formula, space group, system, method, result, expt.
Pb3GeSn2, "P3m1, No. 156", -, DFT (r2SCAN), softest optical mode frequency at q = 0 (negative if unstable) 22.65 cm-1, -
ZrMoSe3Te, "P3m1, No. 156", "(0001) biaxial strain, ε = +1%", rVV10, softest optical mode frequency at q = 0 (negative if unstable) 17.70 cm-1, -
tetragonal BaWO4, -, -, DFT (PBEsol), softest optical mode frequency at q = 0 (negative if unstable) 58.67 cm-1; average ε_∞ 3.548; zero-frequency electronic refractive index (directional average) 1.884; extraordinary minus ordinary refractive index 0.003, "refractive index = 1.84 (tetragonal, at 1064 nm)"
CuBiTe (copper bismuth telluride), "Pmn2_1, No. 31", -, DFT (r2SCAN), softest optical mode frequency at q = 0 (negative if unstable) 46.06 cm-1, -
Cu3Sn intermetallic, "P6_3/mmc, No. 194", "(11-20) biaxial strain, ε = +1.5%", DFT (PBEsol), softest optical mode frequency at q = 0 (negative if unstable) 86.29 cm-1, -
HfSc3Co2 intermetallic, "Fmm2, No. 42", -, DFT (PBEsol), softest optical mode frequency at q = 0 (negative if unstable) 100.3 cm-1, -
NaGaO2, R-3m, "+3% biaxial strain in the (0001) plane, other dimensions held", DFT (r2SCAN), softest optical mode frequency at q = 0 (negative if unstable) 158.9 cm-1; average ε_∞ 3.410; zero-frequency electronic refractive index (directional average) 1.847; extraordinary minus ordinary refractive index -0.209, -
AgGa3As2Se2, P-4m2, +2.4% biaxial strain in the (110) plane, PET-MAD-S 1.6+D3(BJ) (machine-learned potential), softest optical mode frequency at q = 0 (negative if unstable) 32.23 cm-1, -
ordered In0.4Ga0.6N, "I-4m2, No. 119", -, hybrid DFT (HSE06), softest optical mode frequency at q = 0 (negative if unstable) 91.85 cm-1, -
CsCl-type NiAl, -, uniaxial strain ε = -1% along [110], PET-MAD-S 1.6 (machine-learned potential), softest optical mode frequency at q = 0 (negative if unstable) 300.8 cm-1, -
Pt2Pd2Mg intermetallic, "Immm, No. 71", -, DFT (PBEsol), softest optical mode frequency at q = 0 (negative if unstable) 66.72 cm-1, -
La2Rh4NiPdB2, "I4/mmm, No. 139", "+3% [001] uniaxial strain, lateral dimensions fixed", DFT (r2SCAN), softest optical mode frequency at q = 0 (negative if unstable) 40.53 cm-1, -
PtCu2 intermetallic, "P-3m1, No. 164", -, DFT (PBEsol), softest optical mode frequency at q = 0 (negative if unstable) 82.71 cm-1, -
ordered Ta0.5Nb0.5V2, "F-43m, No. 216", -, HSE12s, softest optical mode frequency at q = 0 (negative if unstable) 171.0 cm-1, -
InBiO2, P63/mmc, -2.4% biaxial strain in the (11-20) plane, DFT (PBEsol), softest optical mode frequency at q = 0 (negative if unstable) 29.08 cm-1, -
CdPbGeO4, "Pmc2_1, No. 26", -, DFT (r2SCAN), softest optical mode frequency at q = 0 (negative if unstable) 62.78 cm-1, -
In3Al5P6As2, "R3m, No. 160", -, DFT (PBEsol), softest optical mode frequency at q = 0 (negative if unstable) 30.42 cm-1; lattice thermal conductivity κ_⊥ (normal to c) at 300 K 23.82 W/(m·K), -
HfS2 (hafnium sulfide), "Pnma, No. 62", -, HISS, softest optical mode frequency at q = 0 (negative if unstable) 41.14 cm-1, -
epsilon-InSe, "P-6m2, No. 187", uniaxial strain ε = +1.5% along [11-20], MACE-MPA-0+D3(BJ) (machine-learned potential), softest optical mode frequency at q = 0 (negative if unstable) 16.50 cm-1, -
ordered Hg0.25Mg0.75O, "P-4m2, No. 115", -, DFT (r2SCAN), softest optical mode frequency at q = 0 (negative if unstable) -33.98 cm-1, -
CdHgZn2Te4, I-4, -, DFT (PBEsol), softest optical mode frequency at q = 0 (negative if unstable) 33.25 cm-1, -
Na3HCl2, "P-3m1, No. 164", -, PET-MAD-S 1.6+D3(BJ) (machine-learned potential), softest optical mode frequency at q = 0 (negative if unstable) 89.05 cm-1, -
rock-salt ScS, Fm-3m, +1.2% uniaxial strain along [110], DFT-LDA, softest optical mode frequency at q = 0 (negative if unstable) 335.5 cm-1, -
Ga2Si2O7, "C2/m, No. 12", same cell size and shape as Al2Si2O7, r²SCAN+D3(BJ), softest optical mode frequency at q = 0 (negative if unstable) -94.66 cm-1; average ε_∞ 3.169; zero-frequency electronic refractive index (directional average) 1.780, -
Mg2Cd3S3Se2, "R3m, No. 160", "(0001) biaxial strain, ε = -3%", PET-MAD-S 1.6+D3(BJ) (machine-learned potential), softest optical mode frequency at q = 0 (negative if unstable) 22.88 cm-1, -
TiRhCuSn intermetallic, "F-43m, No. 216", -, BEEF-vdW, softest optical mode frequency at q = 0 (negative if unstable) 108.9 cm-1, -
CdZn4S2Te3, R3m, "+1.6% biaxial strain in the (10-10) plane, other dimensions held", hybrid DFT (HSE06), softest optical mode frequency at q = 0 (negative if unstable) 30.30 cm-1, -
Cu3Au-type Pt3Mg, -, -, hybrid DFT (HSE06), softest optical mode frequency at q = 0 (negative if unstable) 121.5 cm-1, -
BaRaCaSO6, "F-43m, No. 216", -, PET-MAD-S 1.6 (machine-learned potential), softest optical mode frequency at q = 0 (negative if unstable) 119.8 cm-1, -
Tl2ThSnS4 (thallium thorium tin sulfide), "P2/m, No. 10", -, DFT (r2SCAN), softest optical mode frequency at q = 0 (negative if unstable) 23.84 cm-1, -
rocksalt HfC, "Fm-3m, No. 225", uniaxial strain ε = +0.5% along [110], hybrid DFT (HSE06), softest optical mode frequency at q = 0 (negative if unstable) 414.7 cm-1, -
Zn2Pb2SeS3, "Pm, No. 6", -, SevenNet-0 (machine-learned potential), softest optical mode frequency at q = 0 (negative if unstable) 31.18 cm-1, -